Simulation summary

Crystal & Symmetry & Case & Functional & Remark & ¹⁷⁷Hf isotropic hyperfine parameter a$_{iso}$ [MHz] & ¹⁷⁷Hf dipolar HFC A$_{dip}$ (A∥ = A$_{iso}$ + 2A_dip) [MHz] \\
\hline
HfZrO4 & Pc & Ta on Hf's site, polar orthorhombic phase, Hf and Zr in alternate (001) planes, charge 0, spin 1/2, about C1 symmetry, nucleus: Hf with 7 O at 2.03 to 2.27 Å, 3.77 Å from the atom with the most spin & PBEsol on HSE06 geometries & hardly checked against measurements for such a metal; the isotropic part lacks core polarization & 2.64 & 0.49 \\
monoclinic HfO$_2$ & - & $\mathrm{W_{Hf}}$–$\mathrm{V_{O}}$, charge -2, spin 1, on the O site with 3 Hf at a mean 2.08 Å, about C1 symmetry, nucleus: Hf with 6 O at 2.06 to 2.38 Å and 1 W at 2.75 Å, 2.75 Å from the atom with the most spin & DD-PBE0 on HSE06 geometries & hardly checked against measurements for such a metal; the ground state is unsure; the isotropic part lacks core polarization & -22.5 & -0.82 \\
beta-Si$_3$N$_4$ & P6$_3$/m & $\mathrm{Al_{Si}}$–$\mathrm{Hf_{Si}}$, charge 0, spin 1/2, about Cs symmetry, nucleus: Hf with 5 N at 1.97 to 2.78 Å, part of the defect, 2.02 Å from the atom with the most spin & PBEsol on HSE06 geometries & the isotropic part lacks core polarization & -17.7 & 4.03 \\
hexagonal La$_2$O$_3$ & P$\bar{3}$m1 & $\mathrm{Hf_{La}}$–$\mathrm{V_{O}}$, charge 0, spin 1/2, on the O site with 4 La at a mean 2.39 Å, about Cs symmetry, nucleus: Hf with 4 O at 2.04 to 2.19 Å, part of the defect, 3.49 Å from the atom with the most spin & HSE & hardly checked against measurements for such a metal; this charge is never the stable one; the isotropic part lacks core polarization & -111 & 2.69 \\